DFT results

[r²SCAN on r²SCAN+rVV10 geometries] TiN(111), with a full layer of NH in the places of the next N, N atom (in C6H18N3Zr; bonded to 2 C and Zr; accepting an H bond from N; one of 3 alike) of the adsorbed product of the step N-H* + Zr(NMe2)4 → N-Zr(NMe2)3* + HNMe2, coverage 1.08 per nm² (remark: an idealized termination; the product may have lower forms): Bader effective charge of nitrogen in the ground state = -1.30 e, initial-state ΔBE(N 1s) range across like atoms (max − min) = 0.08 eV